{"formula": "adsorbate-free Si(001)-(2×1)", "case": "reaction PH3(g) → PH2* + H* (dissociative adsorption; PH2 goes to the Si atom and H to the Ge atom) at neighbouring atoms of two dimers in one row (bare Si and bare Ge), surface cell area 2.36 nm²", "xc": "r2SCAN+rVV10", "remark": "this method missed its lab check on barriers; a state with two lone dangling bonds may have a lower, spin-polarized form", "activation barrier from the adsorbed state [eV]": 0.58, "TS energy vs. separated reactants [eV]": -0.69, "reverse activation energy [eV]": 1.12}
{"formula": "a-Al₂O₃ slab with 7.2 surface OH per nm²", "case": "reaction O-H* + Ti(NMe2)4 → O-Ti(NMe2)3* + HNMe2 (Ti(NMe2)4 = tetrakis(dimethylamido)titanium), 1.11 nm² surface unit cell", "xc": "r2SCAN+rVV10", "remark": "this method missed its lab check on barriers; one patch of a glass that a learned potential made; other bonds change too; the slab has a lower form", "E_a from the adsorbed state [eV]": 0.34, "apparent activation energy relative to the separated reactants [eV]": -1.27}
{"formula": "(101) face of low cristobalite (SiO₂) bearing 4.9 F atoms per nm²", "case": "etch step (*O)3SiF + CF4(g) → (*O)2SiF2 + *OCF3 (CF4 breaking the Si-O back bond), 1.63 nm² supercell", "xc": "HSE06-D3(BJ)//r2SCAN+rVV10 with a ωB97M-V cluster correction", "remark": "r2SCAN+rVV10 missed its lab check on barriers", "energy barrier from the adsorbed reactants to the transition state [eV]": 3.64, "E_TS (relative to separated reactants) [eV]": 3.47, "reverse activation energy [eV]": 2.91, "effective barrier (largest energy rise from an earlier to a later state along the pathway) [eV]": 3.64}
{"formula": "TiO₂ (amorphous)", "case": "reaction Ti-O + NH3 → Ti-NH2 + H-O of one molecule with one Ti-O bond, for the bond with the lowest-energy transition state found", "xc": "rev-vdW-DF2 on r2SCAN+rVV10 geometries", "remark": "barely checked against measurements; a learned potential made the glass; probably about 0.2 eV too low, to judge by coupled cluster on molecules; the search is unsure in glasses with a metal; the attacked bond doesn't fully break", "barrier to reaction from the molecule's energetically most favourable state beside the bond [eV]": 1.10}
{"formula": "otherwise H-terminated Si(001)-(2×1)", "case": "reaction SiCl2(g) → SiCl2* (addition to dangling bonds; the Si atom bridges the two sites) at the two atoms of one dimer (bare Si and bare Si), surface cell area 2.36 nm²", "xc": "rev-vdW-DF2//r2SCAN+rVV10", "remark": "r2SCAN+rVV10 missed its lab check on barriers; a lower path may exist", "activation barrier from the adsorbed state [eV]": 0.77, "TS energy vs. separated reactants [eV]": -1.12, "reverse activation energy [eV]": 1.26}
{"formula": "bare Mo(110) surface", "case": "reaction CoCp(CO)2 → Co(C5H5)(CO)* + CO* (dissociative adsorption), surface cell area 1.12 nm²", "xc": "r2SCAN+rVV10", "remark": "this method missed its lab check on barriers", "activation barrier from the adsorbed state [eV]": 0.27, "TS energy vs. separated reactants [eV]": -4.26, "reverse activation energy [eV]": 0.31}
{"formula": "beta-Si₃N₄ (0001) surface, 6.0 NH₂/nm² + 6.0 NH/nm²", "case": "reaction N-H* + N-SiH2Cl* → (N)2SiH2* + HCl (later ligand exchange; following N-H* + SiH2Cl2 → N-SiH2Cl* + HCl; the grafted Si is bonded to one NH of the surface), surface cell area 1.50 nm²", "xc": "ωB97M-V//r2SCAN+rVV10", "remark": "r2SCAN+rVV10 missed its lab check on barriers; may be largely strain", "E_act [eV]": 1.76}
{"formula": "m-ZrO₂(1̄11) surface hydroxylated with 4.5 bridge-bonded OH per nm²", "case": "reaction O-Hf(NEtMe)3* + H2O → O-Hf(NEtMe)2(OH)* + HNEtMe (co-reactant's ligand exchange; following O-H* + Hf(NEtMe)4 → O-Hf(NEtMe)3* + HNEtMe; the grafted Hf is bonded to two O of the surface), surface cell area 1.33 nm²", "xc": "rev-vdW-DF2//r2SCAN+rVV10", "remark": "r2SCAN+rVV10 missed its lab check on barriers; a higher saddle may lie on the way; the barrier may be largely the molecule's release from another site", "activation barrier from the adsorbed state [eV]": 1.05, "TS energy vs. separated reactants [eV]": -0.09, "reverse barrier from the adsorbed products [eV]": 0.64}
{"formula": "a-HfO₂ slab with 6.7 surface OH per nm²", "case": "reaction SiMe2(NMe2)2 → SiMe2(NMe2)* + NMe2* (SiMe2(NMe2)2 = bis(dimethylamino)dimethylsilane), 1.19 nm² surface unit cell", "xc": "ωB97M-V//r2SCAN+rVV10", "remark": "r2SCAN+rVV10 missed its lab check on barriers; one patch of a glass that a learned potential made", "E_a from the adsorbed state [eV]": 1.51, "apparent activation energy relative to the separated reactants [eV]": 0.12}
{"formula": "H-passivated 4H-SiC(0001) with one H atom per top-layer Si", "case": "reaction Si-H* + Ru(EtCp)2 → Si-Ru(EtCp)* + EtCpH (Ru(EtCp)2 = bis(ethylcyclopentadienyl)ruthenium), 0.98 nm² surface unit cell", "xc": "optB88-vdW//r2SCAN+rVV10", "remark": "r2SCAN+rVV10 missed its lab check on barriers; a lower path may exist; crowded by its periodic images; on the hexagonally stacked one of this polytype's two terraces; the saddle covers only part of the step; the saddle may be that of another motion", "E_a from the adsorbed state [eV]": 3.22}
{"formula": "bare TiN(100)", "case": "reaction Mo(C6H6)2 → C12H11Mo* + H* (by C-H scission, on the surface's metal atoms) at a full inhibitor layer of butanethiol (bound by BuSH → C4H9S* + ½ H2; 5.6 per nm²), 1.78 nm² cell", "xc": "rev-vdW-DF2//r2SCAN+rVV10", "remark": "not checked against measurements; from a constrained structure, not a true saddle; its electronic state is in doubt; the inhibitors move aside, over an unknown barrier; the reference layer relaxed to a lower form", "E_a from the adsorbed state [eV]": 7.18}